Computed values

r²SCAN+rVV10 run on HfZrSi2SeS (P4mm, No. 99) (remark: doubtful) finished: ΔE_mix vs. P4mm HfZrSi2S2 and P4mm HfZrSi2Se2 = 9.583 meV atom⁻¹